First-principles data

Sr4InSn3 (Pmm2, #25); r²SCAN; unscreened Drude plasma frequency ħω_p 2.12 eV; unscreened plasma energy (minimum over polarisation directions) 0.59 eV; lowest plasmon frequency 10.81 eV; α_s (opaque sample) 58 %; VLT (10 nm film) 26 %; width of the hyperbolic frequency range 0.44 eV
C30H28Cl2N4O2Pt (P-1, #2); HSE; computed minimum vertical gap between the valence and conduction bands 3.61 eV; computed fundamental gap including spin–orbit effects 3.37 eV; computed lowest direct bandgap including spin-orbit interaction 3.40 eV